First-principles data

| Compound | Space group | Case | Functional | Result |
|---|---|---|---|---|
| rhombohedral Mg2Hf2C | R-3m | in the unit cell of Hf2In2C | HSE06 hybrid DFT | density of states N(E) averaged over approximately EF ± 0.2 eV 0.343 states/eV per atom |
| tetragonal Al2Mo2Ti | P4/mbm | ε_biax = -3.6% in the (110) plane | DFT (PBEsol) | density of states N(E) averaged over approximately EF ± 0.2 eV 0.394 states/eV per atom; E_strained − E_unstrained 49.11 meV atom⁻¹; ⟨σ∥⟩ (tension positive) -15.07 GPa |